Simulation summary

1. a-InGaZnO (In:Ga:Zn = 5:1:3), O atom (neighbours Zn at 1.99 Å (which has 4 O), In at 2.13 Å (6 O), In at 2.21 Å (5 O), In at 2.31 Å (6 O)), melt-quench model no. 2, without defects: HSE06 ΔSCF on r²SCAN geometries (remark: not checked against measurements; a learned potential made the glass) O 1s chemical shift in binding energy, referenced to the average of all O sites in the defect-free film -0.28 eV
2. SnF4(001), reaction Sn* + 4 F* + 4 Hhfac(g) → Sn vacancy + Sn(hfac)4(g) + 4 HF(g) at a top Sn atom (originally bonded to 6 F), 1.65 nm² cell: rev-vdW-DF2//r²SCAN+rVV10 (remark: r2SCAN+rVV10 missed its lab check on which materials etch) total reaction energy per atom removed 3.24 eV